First-principles data

Task: estimate the r2SCAN result for a neutral Pt-site vacancy (site 3 of 3) in Co₃Pt₅ (Cmmm, orthorhombic) (periodic cell with 32 atoms) (remark: doubtful).
Answer: near-Fermi-level density of states (DOS, window half-width ≈ 0.4 eV) 0.812 states/eV per atom, spin polarization near the Fermi level -44.70 % and M_tot per cell 32.7 μ_B

Q: What does r2SCAN+D3(BJ) give for a 2D sheet of Hf₃S₄SeTe (Cm, monoclinic) (2-layer-thick film) (remark: doubtful)?
A: The electron affinity χ is 4.96 eV.

Task: estimate the r2SCAN result for a (001)-oriented film of ScIrAl₂ (thickness t ≈ 14 Å (ordered-cell indices), Si substitution at the outermost Al sites).
Answer: near-Fermi-level density of states (DOS, window half-width ≈ 0.2 eV) 0.446 states/eV per atom

Task: estimate the HSE12 result for a (110) slab of SrHN (I4mm, tetragonal) (10.6 Å thick film) (remark: doubtful: it includes the strain energy of another functional's geometry).
Answer: surface energy 0.20 J/m²